Simulation summary

ZrAgAl (space group I4mm), (100) surface, 10.6 Å film by DFT-r2SCAN -> E_surf 1.82 J m⁻²
TiVCrMn(110) (space group F-43m), 8.2 Å thick film by DFT-PBEsol -> E_surf 2.92 J m⁻²
arsenopyrite-type FeAsTe(010), 9.1 Å thick film by DFT-HSE06 -> E_surf 1.04 J m⁻²
ordered W₁.₅Mo₀.₅Cr(110) (space group P4/mmm), 6.5 Å thick film by HSE12+SOC (remark: doubtful: it includes the strain energy of another functional's geometry) -> E_surf 3.88 J m⁻²